- methylated amorphous SiO2 with 2.8 Si-CH3/nm² and 1.4 OH/nm² (model of SiOCH), reaction O-[C3H9Si]* + RuCp2 → O-Ru(C5H5)* + [C3H9Si]C5H5 (RuCp2 = bis(cyclopentadienyl)ruthenium) at a full inhibitor layer of (dimethylamino)trimethylsilane (bound by SiMe3(NMe2) + H* → SiC3H9* + C2H7N; 0.7 per nm²), A = 1.45 nm², P = 10 Pa: transition-state theory on rev-vdW-DF2//r2SCAN+rVV10 (remark: not checked against measurements; a higher saddle may lie on the way; from a constrained structure, not a true saddle; one patch of a glass that a learned potential made; the slab may have a lower form; with estimated vibrations) log10 k_fwd (k_fwd in s⁻¹, adsorbed reactant) at 250 °C -21.1
- amorphous Si3N4 with 4.3 NH2 and 4.3 NH per nm², carrying the product of Mo(CO)6 → Mo(CO)5* + CO, reaction Mo(CO)5* + H2 → Mo(CO)4(H2)* + CO, A = 1.16 nm², P = 10 Pa: transition-state theory on HSE06-D3(BJ)//r2SCAN+rVV10 (remark: not checked against measurements; its edge-sharing tetrahedra may be unusually reactive; one patch of a glass that a learned potential made; the ligand could probably leave far faster unaided; the slab has a lower form) log10 k_fwd (k_fwd in s⁻¹, adsorbed reactant) at 250 °C 0.7